compound; method; remark; result
amorphous antimony-tellurium-sulfur (40 at.% Sb, 22 at.% Te and 38 at.% S); r2SCAN with HSE06's shift; "a learned potential made the glass; this method failed a lab check: Tauc gap, between like materials"; computed E_Tauc 1.09 eV
amorphous Sb45Ag5Se50; r2SCAN with HSE06's shift; "a learned potential made the glass; this method failed a lab check: Tauc gap, between like materials"; computed E_Tauc 0.969 eV
amorphous Si-K-Na-O (cation ratio Si:K:Na = 52:30:18); r2SCAN with HSE06's shift; a learned potential made the glass; "computed E_Tauc 5.35 eV; n (λ = 633 nm) 1.486"
amorphous Si33.5Zr4.6O33.4N28.5; r2SCAN with HSE06's shift; a learned potential made the glass; "computed E_Tauc 4.17 eV; n (λ = 633 nm) 1.863"
amorphous Si26.4Al15.5O22.7N35.5; r2SCAN with HSE06's shift; a learned potential made the glass; "computed E_Tauc 4.84 eV; n (λ = 633 nm) 1.877"
amorphous arsenic-selenium (23 at.% As and 77 at.% Se); r2SCAN with HSE06's shift; "a learned potential made the glass; this method failed a lab check: Tauc gap, between like materials"; computed E_Tauc 1.61 eV
amorphous (Ti0.51Te0.49)O2; r2SCAN with HSE06's shift; a learned potential made the glass; "computed E_Tauc 3.67 eV; n (λ = 633 nm) 2.284"
amorphous Si21.3Al7.6Mg7.2Ca4O49.1N10.8; r2SCAN with HSE06's shift; a learned potential made the glass; "computed E_Tauc 5.38 eV; n (λ = 633 nm) 1.673"
amorphous arsenic-antimony-tellurium-selenium (46 at.% As, 24 at.% Sb, 25 at.% Te and 5 at.% Se); r2SCAN with HSE06's shift; "a learned potential made the glass; this method failed a lab check: Tauc gap, between like materials"; computed E_Tauc 0.573 eV
amorphous Ta-Ti-Nb-O (cation ratio Ta:Ti:Nb = 50:35:15); r2SCAN with HSE06's shift; a learned potential made the glass; "computed E_Tauc 4.27 eV; n (λ = 633 nm) 2.194"
amorphous As3Te2Se5; r2SCAN with HSE06's shift; "a learned potential made the glass; this method failed a lab check: Tauc gap, between like materials"; computed E_Tauc 1.14 eV
amorphous germanium-tellurium (36 at.% Ge and 64 at.% Te); r2SCAN with HSE06's shift; "a learned potential made the glass; this method failed a lab check: Tauc gap, between like materials"; computed E_Tauc 0.429 eV
amorphous Ta-Bi-La-Ge-O (cation ratio Ta:Bi:La:Ge = 56:27:12:5); r2SCAN with HSE06's shift; a learned potential made the glass; "computed E_Tauc 4.13 eV; n (λ = 633 nm) 2.140"
amorphous Ti51Pb49 oxide; r2SCAN with HSE06's shift; a learned potential made the glass; "computed E_Tauc 3.51 eV; n (λ = 633 nm) 2.399"
amorphous germanium-arsenic-antimony-tellurium (38 at.% Ge, 12 at.% As, 16 at.% Sb and 34 at.% Te); r2SCAN with HSE06's shift; "a learned potential made the glass; this method failed a lab check: Tauc gap, between like materials"; computed E_Tauc 0.322 eV
amorphous Si-Al-P-O (cation ratio Si:Al:P = 70:15:15); r2SCAN with HSE06's shift; a learned potential made the glass; "computed E_Tauc 7.47 eV; n (λ = 633 nm) 1.467"